First-principles data

RPBE ΔSCF on r2SCAN+rVV10 geometries run on (111)-oriented CoSi2 with a bare surface ending in the atomic planes Si, Co, Si, surface Si atom (bonded to 3 Co and 3 Si, and to Cl of the adsorbate; level with the adsorbate-free surface's top heavy atom) beside reacted Si2Cl6 (split into Cl5Si2 (on Co) and Cl (on Co and Si)), coverage 0.91 per nm² (remark: its lab check passed, but had no case like this; other products may be lower) finished: binding energy of the Si 2p3/2 photoemission line (zero at the Fermi level, calibrated using one measured line) = 99.68 eV, binding energy offset of the silicon 2p3/2 photoemission peak from the substrate's own peak = 0.19 eV
B2GP-PLYP-D3(BJ)//ωB97X-D3(BJ) run on the gas-phase dissociative ionization e⁻ + Ru(CO)3 → Ru(CO)2 + CO⁺ + 2 e⁻ (remark: not checked against measurements) finished: thermochemical threshold E_th(0 K) = 15.76 eV
HSE06 on r2SCAN+rVV10 geometries run on cubic (B1) Al0.75Sc0.25N with 6.25% Ca on the cation sublattice and 2.08% compensating vacancies on the N sublattice, stress-free, one quasi-random Al33Sc12Ca3N47 cell (remark: this method missed its lab check) finished: calculated bandgap energy (counting any defect levels) = 1.66 eV
rev-vdW-DF2 run on CoH(PF2)(PF3)2 on the Al/Co-terminated (110) surface of CoAl (remark: this method missed its lab check; the program warned about an electronic state; some starts fell apart, so it may be short-lived) finished: formation energy referenced to solid Co and gas-phase HF, PH3 and H2 = -8.09 eV
r2SCAN run on Sn-doped monoclinic HfO2 (P21/c) with 6.25% of cation sites substituted, clamped to the polar phase's (001) plane at +2% biaxial strain, in its own lowest orientation, one quasi-random Hf30Sn2O64 cell (remark: not checked against measurements) finished: smallest of the three pseudocubic lattice parameters = 5.125 Å, intermediate pseudocubic lattice constant = 5.128 Å, largest pseudocubic lattice parameter = 5.360 Å
transition-state theory on optB88-vdW//r2SCAN+rVV10 run on amorphous HfO2 with 6.7 OH/nm², reaction MoO2Cl2 → MoO2Cl* + Cl* at a full inhibitor layer of (dimethylamino)trimethylsilane (bound by SiMe3(NMe2) + H* → SiC3H9* + C2H7N; 2.5 per nm²), less one molecule per cell,, 1.19 nm² cell, gas at 10 Pa (remark: not checked against measurements; from a constrained structure, not a true saddle; one patch of a glass that a learned potential made; the product can fall back, so it assumes a further step that takes 1 s; with estimated vibrations) finished: log10 of the net rate per site in s⁻¹ at 250 °C, ignoring competing reactions = 1.1, log10 of the net rate per site in s⁻¹ at 400 °C, ignoring competing reactions = -2.1, log10 of the net rate per site in s⁻¹ at 550 °C, ignoring competing reactions = -4.2
rev-vdW-DF2 run on reaction chain-C6* → CCCCC* + C* on Al/Sc-terminated Al3Sc(111), chain-C6: a chain of bare carbon atoms (remark: the surface itself rearranges) finished: breaking C–C bond length in the transition state = 2.03 Å, magnitude of the imaginary frequency at the transition state in the rigid-slab approximation = 228 1/cm, net QTAIM charge on the adsorbate in the transition state = -5.91 e, ΔZPE‡ (forward) = -0.06 eV
ωB97M-V without VV10//ωB97X-D3(BJ) run on gaseous RuCp(SiH3)(CO)2, name: dicarbonyl(cyclopentadienyl)(silyl)ruthenium (remark: not checked against measurements) finished: average static electronic dipole polarizability = 21.1 Å³